Computed values

- CTa2 (P-3m1, #164), B interstitial defect, p(B2H6) = p(H2) = 1 bar, assuming no compound formation: r2SCAN+rVV10 on rescaled r2SCAN geometries (remark: not checked against measurements; beyond the dilute limit, so only a formal value) log₁₀ c_eq (dissolved B atoms per host atom, T = 100 °C) 2.9, log₁₀ c_eq (dissolved B atoms per host atom, T = 400 °C) 3.8, log₁₀ c_eq (dissolved B atoms per host atom, T = 800 °C) 4.4
- amorphous oxide with a metal composition of In:Ga:Zn = 5:1:3, Zn atom (bonded to 5 O; 3.93 Å from the defect) at an O vacancy holding one H (charge -1; as H on metal; the missing O was bonded to 3 In and 1 Zn; nearest metals In at 2.0 Å, In at 2.0 Å, Zn at 2.3 Å, In at 2.5 Å and In at 3.7 Å): r2SCAN (remark: not checked against measurements; a learned potential made the glass; it may ionize in a larger cell; metals trap two of the electrons, and in HSE06 such forms are almost never as stable as charge +1; without the cell's charged background, about 0.2 eV higher per unit of positive charge; with the core hole its sign may differ) initial-state Zn 1s binding energy relative to the average for zinc in the defect-free film -0.05 eV, Zn 1s binding energy shift in the initial-state approximation, relative to the same atom without the defect -0.03 eV